PBEsol on HSE06 bands+SOC predicts that positive charge carriers (holes) in wurtzite GaP (space group #186) has a drift mobility along the a axis at 300 K of 300 cm²/Vs and a drift mobility along the c axis at 300 K of 180 cm²/Vs.
PBEsol on HSE06 bands predicts that positive charge carriers (holes) in 2H-MoSe2 has a μ_drift (300 K) of 210 cm²/Vs, a weighted carrier mobility at 300 K of 170 cm²/Vs, a diffusivity at 300 K of 5.4 cm²/s, a momentum scattering time (300 K) of 110 fs, a percentage of resistivity due to acoustic-phonon scattering, rounded to the nearest 5 percent of 50 and a m*_cond(300 K) of 0.88 m₀.
PBEsol on HSE06 bands+SOC predicts that positive charge carriers (holes) in 1T-SnSe2 (remark: Along at least one direction, the mobility isn't converged) has a drift mobility along the a axis at 300 K of 19 cm²/Vs and a drift mobility along the c axis at 300 K of 31 cm²/Vs.
PBEsol on HSE06 bands predicts that electrons in pyrite-type SnO2 (space group Pa-3) has a μ_drift (300 K) of 300 cm²/Vs, a weighted carrier mobility at 300 K of 25 cm²/Vs, a diffusivity at 300 K of 7.8 cm²/s, a momentum scattering time (300 K) of 34 fs, a percentage of resistivity due to acoustic-phonon scattering, rounded to the nearest 5 percent of 0.00 and a m*_cond(300 K) of 0.20 m₀.
PBEsol on HSE06 bands+SOC predicts that electron carriers in Bi2O2Se (space group #139) (remark: The power factor isn't converged with the carriers' mesh of wavevectors) has a drift mobility along the a axis at 300 K of 400 cm²/Vs and a drift mobility along the c axis at 300 K of 150 cm²/Vs.
PBEsol on HSE06 bands+SOC predicts that electron carriers in chalcopyrite ZnSiAs2 (remark: The power factor isn't converged with the carriers' mesh of wavevectors) has a drift mobility along the a axis at 300 K of 620 cm²/Vs and a drift mobility along the c axis at 300 K of 300 cm²/Vs.
PBEsol on HSE06 bands+SOC predicts that positive charge carriers (holes) in chalcopyrite-type CuPN2 (remark: The mobility isn't shown to be converged with the carriers' mesh of wavevectors) has a μ_drift (300 K) of 13 cm²/Vs, a weighted carrier mobility at 300 K of 200 cm²/Vs, a diffusivity at 300 K of 0.34 cm²/s, a momentum scattering time (300 K) of 21 fs, a m*_cond(300 K) of 2.8 m₀ and a m*_DOS (all valleys, 300 K) of 6.3 m₀.
PBEsol on HSE06 bands gives electrons in 2H-CuAlO2 (space group P63/mmc) a μ_drift (300 K) of 130 cm²/Vs, a weighted carrier mobility at 300 K of 90 cm²/Vs, a diffusivity at 300 K of 3.4 cm²/s, a momentum scattering time (300 K) of 51 fs, a percentage of resistivity due to acoustic-phonon scattering, rounded to the nearest 5 percent of 20 and a m*_cond(300 K) of 0.71 m₀.
PBEsol on HSE06 bands gives electron carriers in chalcopyrite MgSiP2 (space group #122) a μ_drift (300 K) of 510 cm²/Vs, a weighted carrier mobility at 300 K of 100 cm²/Vs, a diffusivity at 300 K of 13 cm²/s, a momentum scattering time (300 K) of 100 fs, a percentage of resistivity due to acoustic-phonon scattering, rounded to the nearest 5 percent of 20 and a m*_cond(300 K) of 0.36 m₀.
PBEsol on HSE06 bands+SOC predicts that positive charge carriers (holes) in wurtzite BeO (remark: Along at least one direction, the mobility isn't converged; The power factor isn't converged with the carriers' mesh of wavevectors) has a μ_drift (300 K) of 90 cm²/Vs, a weighted carrier mobility at 300 K of 270 cm²/Vs, a diffusivity at 300 K of 2.3 cm²/s, a momentum scattering time (300 K) of 90 fs, a m*_cond(300 K) of 1.8 m₀ and a m*_DOS (all valleys, 300 K) of 2.1 m₀.
PBEsol on HSE06 bands predicts that electron carriers in ordered Sn0.75Ge0.25O2 (space group #71) has a drift mobility along the a axis at 300 K of 450 cm²/Vs, a μ_drift (∥ b, 300 K) of 350 cm²/Vs and a drift mobility along the c axis at 300 K of 310 cm²/Vs.
PBEsol on HSE06 bands predicts that electron carriers in α-Ga2O3 (space group #167) has a μ_drift (300 K) of 420 cm²/Vs, a weighted carrier mobility at 300 K of 55 cm²/Vs, a diffusivity at 300 K of 11 cm²/s, a momentum scattering time (300 K) of 63 fs, a percentage of resistivity due to acoustic-phonon scattering, rounded to the nearest 5 percent of 5 and a m*_cond(300 K) of 0.27 m₀.